Simulation summary

Formula, Space group, System, Functional, Remark, Isotropic ¹¹⁵In hyperfine coupling a [MHz], Axial ¹¹⁵In hyperfine coupling b (A∥ = a + 2b) [MHz]
zinc-blende InP, F-43m, "Sn on In's site next to a vacancy of P, charge +1, spin 1/2, about Cs symmetry, nucleus: In with 3 P at 2.55 to 2.58 Å, with the most spin, mean of 2 alike", DD-PBE0 on HSE06 geometries, this charge is never the stable one; the isotropic part lacks core polarization, 793, 46.3
bixbyite indium oxide, -, "Mg–Si complex (Mg_In–Si_In), charge +1, spin 1/2, on the In site with 6 O at a mean 2.18 Å and the In site with 6 O at a mean 2.19 Å, about C1 symmetry, nucleus: In with 6 O at 2.13 to 2.23 Å, 4.76 Å from the atom with the most spin", r2SCAN on HSE06 geometries, "a lower, rearranged state exists; the isotropic part lacks core polarization", -24.3, 1.72